DFT results

formula	symmetry	case	theory	remark	result	experiment
Janus SnSSe	P3m1	sheet, layer count 2	PBE0@PBE	doubtful	ionization potential 6.70 eV	-
Bi3SbTe6	Cm	sheet, 1 ML	r2SCAN+D3(BJ)	doubtful	ionization potential 5.46 eV	-
β-silicon carbide	-	(110) surface plane, H-terminated 15.5 Å slab	DFT-PBE	-	computed band gap Eg 1.69 eV	bulk SiC (3C, F-43m): band gap 2.4 eV (300 K)
NbWTe4	Cm	-	PBE+D3(BJ)	-	average DOS within approximately ±0.4 eV of the Fermi level 0.472 states/eV per atom	-
ordered Ga0.4In0.2Al0.4N	Cm	-	DFT-PBEsol	-	cell parameter a 5.187 Å; lattice constant b 2.995 Å; unit-cell parameter c 12.45 Å; crystallographic density Dx 6.561 g/cm^3; average nearest-neighbor distance 2.099 Å; average bond length from In to its 6 closest atoms 2.260 Å	-
ordered Ge0.5Si0.5O2	Pmn21	-	SevenNet-l3i5+D3(BJ) (machine-learned potential)	-	cell volume per atom 8.7 Å³/atom	-
GaScAl2O6	R3	-	MACE-MPA-0 (machine-learned potential)	-	Debye characteristic temperature from elastic data 725.5 K	-
Ga3PAs2	Pmn21	(100) surface plane, film thickness 4.0 Å	WC	doubtful: it includes the strain energy of another functional's geometry	surface energy γ 0.59 J/m^2	-
Si3C	P3m1	neutral O interstitial, 36-atom cell	PBEsol+D3(BJ)	-	average DOS within approximately ±0.4 eV of the Fermi level 0.209 states/eV per atom	-
tantalum nitride (TaN)	P-3m1	O_{i}^{0} defect, 36-site supercell	DFT-r2SCAN	-	average DOS within approximately ±0.4 eV of the Fermi level 0.277 states/eV per atom	-
ordered GaP0.25As0.25Sb0.5	Cm	(010) surface plane, film thickness 4.1 Å	HSE06@PBE	-	computed band gap Eg 1.88 eV	-
TaAl	-	(110) film, t_film ≈ 12 Å, surface ∥ parent {100}_cubic	DFT-PBEsol	-	average DOS within approximately ±0.2 eV of the Fermi level 0.549 states/eV per atom	-
Na5ReO6	C2/m	-	HSEsol	-	computed largest Eg near the Fermi energy 3.380 eV; computed HOMO-LUMO energy gap ΔEHL 3.380 eV	-
AgAlSSe	Cc	(010) surface plane, film thickness 4.2 Å	PBE+D3(BJ)	-	ionization potential 6.21 eV	-
Ag2Ni3Sn2	Cm	(010) surface plane, film thickness 10.0 Å	r2SCAN+rVV10	-	work function 4.57 eV	-
Mg3AsSb	Pm	-	DFT-PBE	-	cell parameter a 4.414 Å; lattice constant b 4.642 Å; unit-cell parameter c 6.580 Å	-